cubic spinel zinc indate was studied in r2SCAN meta-GGA, where its rms vibrational amplitude of zinc along a single axis at T = 298 K equals 0.078 Å, its rms vibrational amplitude of indium along a single axis at T = 298 K equals 0.068 Å and its rms vibrational amplitude of oxygen along a single axis at T = 298 K equals 0.074 Å.